Simulation summary

Crystal & Symmetry & Method & Remark & Energy of mixing from Hf4Ni3Au and Hf4Ni3Cu in the Pm structure [meV/atom] \\
\hline
Hf8Ni6CuAu & Cm, #8 & LDA & doubtful: it includes the strain energy of another functional's geometry & -1.248 \\